Simulation summary

Calculations on Sc₃InN₂ (P6₃/mmc) with HSE06 yield a heat of formation of -1.55 eV atom⁻¹.
With r2SCAN, an upper bound, we obtain for AgHg₂InS₄ (Pmn2₁) a stabilisation energy of the polar phase relative to the non-polar reference of 101.8 meV atom⁻¹ and a ferroelectric switching barrier of 101.8 meV atom⁻¹.
With r2SCAN+rVV10, we obtain for HgBeS₂ (I-42d) a K0 of 79 GPa.
With HSEsol, we obtain for Sr₂Ti₃O₈ (Cmm2) an atomic volume of 11.4 Å³/atom.
With r2SCAN, for the best-conducting or the mean polarisation, we obtain for Sc4Sb3Se (Cmmm) (remark: above a zero of ε1 at 0.80 eV that is too damped to count) a lowest plasmon excitation energy (polarization-averaged or polarized along the best-conducting direction) of 16.10 eV.
With r2SCAN, we obtain for Mg₄ZnO₅ (C2/m) a net magnetization of 0.00 Bohr magnetons per atom.
With PBEsol, with HSE06's band energies, we obtain for Ag₂GeS₃ (Cc) a relative contribution of acoustic phonons to the resistivity for conduction electrons, to the nearest 5 per cent of 5 %, a momentum relaxation time τm of electrons of 55 fs, a best-axis electron mobility from a full-matrix-element calculation of 560 cm²/Vs, a thermopower magnitude at an electron density of 10¹⁸ cm⁻³ from the same model of 260 μV/K, an electron density-of-states effective mass (HSE06) of 0.20 m_0 and a weighted electron mobility μ(m*_DOS/me)^(3/2) of 41 cm²/Vs.
Calculations on Hf₃FeCo₈ (R3m) with r2SCAN yield a K0 of 185 GPa.
With r2SCAN+rVV10, we obtain for MgAl (P4/mmm) a shear modulus of elasticity of 37 GPa and a modulus of elasticity in tension of 93 GPa.
With r2SCAN+U, we obtain for BaCaV₂O₇ (Pnma) an atomic volume of 15.1 Å³/atom.
Calculations on Ca₁₁Fe₂N₁₀ (Cm) with r2SCAN yield a crystal density of 2.87 g cm⁻³, an E_hull (compound itself excluded from the hull) of 39 meV atom⁻¹ and a cohesive energy per atom of 4.38 eV atom⁻¹.
With r2SCAN+rVV10, we obtain for LiMgAlF6 (P321) a crystal density of 3.24 g cm⁻³, an E_hull (compound itself excluded from the hull) of -15 meV atom⁻¹ and a cohesive energy per atom of 5.14 eV atom⁻¹.
With r2SCAN+U with the gap of HSE06, with independent particles, we obtain for angelellite (Fe4O3(AsO4)2) (P-1) an Im(ñ) of the film at 248 nm of 0.90 and a n_film(248 nm) of 2.45.
Calculations on chalcopyrite ZnGeP₂ with r2SCAN+rVV10 yield a crystal density of 4.21 g cm⁻³, an E_hull (compound itself excluded from the hull) of -44 meV atom⁻¹ and a cohesive energy per atom of 3.49 eV atom⁻¹. Measurements on ZnGeP2 (I-42d) find a density of 4.152 g/cm³ (chalcopyrite, X-ray).
With HSE06, we obtain for La₃NS₃ (Pnma) a κL along a at 300 K (HSE06, BTE) of 1.34 W/mK, a b-axis lattice thermal conductivity at 300 K (HSE06, phonon BTE) of 3.46 W/mK, a HSE06 lattice thermal conductivity κ_lat in the c direction at 300 K from the phonon Boltzmann equation of 1.33 W/mK, a phonon mean free path at 50% cumulative lattice thermal conductivity at 300 K (BTE, HSE06) of 13.6 nm, an average lattice thermal conductivity without isotope scattering at 300 K from the Boltzmann transport equation using HSE06 of 2.05 W/mK and a τ_4ph⁻¹/τ_tot⁻¹ for heat-carrying phonons at T = 300 K (HSE06, Boltzmann equation) of 5.0 %.
With phonons at Γ and the response to a field (r2SCAN), we obtain for Cu₂ZnSnS₄ (Pmn2₁) an AMSET input static dielectric constant ε0 of 11.1 and an effective PO phonon energy ħω_PO of 35 meV.
Calculations on LiMgH₃ (R3c) with r2SCAN yield a K0 of 41 GPa.
Calculations on ZnInON (Pca2₁) with r2SCAN+rVV10 yield an atomic volume of 13.6 Å³/atom.
Calculations on the (01-15) face of Mn₆Co₆Ga₃Ge (R-3m) with r2SCAN yield a surface energy σ of 2.02 J m⁻².
With Boltzmann equation in r2SCAN+rVV10, we obtain for HgGaSbTe (R3m) a fraction of the phonon thermal conductivity carried by interband tunneling at 300 K (r2SCAN BTE) of 4.06 % and an average relative linewidth ⟨Γ/ω⟩ at 300 K from the r2SCAN phonon Boltzmann equation of 4.52 %.
Calculations on MgFeCr₄O₈ (F-43m) with derived from displacements and Berry phases for the dielectric response (r2SCAN+U) yield an average polar-mode frequency ⟨ω⟩ of 263 1/cm.
With r2SCAN, we obtain for CuScAs₂O₇ (C2) a net magnetization of 0.00 Bohr magnetons per atom.
Calculations on Cs₄KLiGa₂F₁₂ (R-3m) with r2SCAN yield an atomic volume of 17.6 Å³/atom.
With r2SCAN, we obtain for the (101) surface of Hf2Ni (I4/mcm) (no spin) a WF of 3.69 eV.
Calculations on MnCu₃ (Pm-3m) with r2SCAN+DMFT at 600 K with a fixed double counting, paramagnetic, from the conductivity under 0.5 eV yield a DMFT plasma frequency from the optical conductivity below 0.5 eV of 4.60 eV.
With HSE06, we obtain for 1T-Li₂NiO₂ (remark: the magnetic order is undecided) a net magnetization of 0.00 Bohr magnetons per atom.
Calculations on the (0001) face of GaGeSe (R-3m) with r2SCAN+rVV10 yield an IP of 5.16 eV.
With r2SCAN, we obtain for the (021) surface of CoBe2 (Cmcm) (no spin) a surface energy σ of 2.50 J m⁻².
With HSE06, we obtain for hexagonal GaN an assured hole density-of-states effective mass (HSE06) of 2.36 m_0.
Calculations on Cu₂SiS₃ (Cmc2₁) with HSE06 with independent particles yield an ion-clamped IPA dielectric constant computed on HSE06 bands of 6.43 and a HSE06 absorption coefficient at 248 nm of 63.80 per μm.
With r2SCAN, we obtain for Dy4MgS7 (Cm) a heat of formation of -2.27 eV atom⁻¹.
With self-consistent phonons (a learned potential corrected by r2SCAN, on DFT's structure as the potential relaxed it when warm), we obtain for CaPaF₆ (P321) (temperature: 300) a SCPH lowest static phonon frequency of the superlattice at 300 K with an interatomic potential corrected to the r2SCAN level of -34 1/cm, a static ω of the softest cell-doubling phonon (T = 300 K, SCPH, r²SCAN-corrected ML potential) of -22 1/cm, a static frequency of the lowest-lying zone-centre optic mode at 300 K by SCPH with an interatomic potential corrected to the r2SCAN level of -34 1/cm, a lowest optical ω_static(Γ), if polar (SCPH, 300 K, r2SCAN-corrected MLP) of -34 1/cm, an anharmonicity score σ^A at 300 K from SCPH using an r2SCAN-corrected MLIP of 0.296 and a mean atomic volume at 300 K by SCPH with an r²SCAN-corrected machine-learned force field of 12.99 Å³/atom.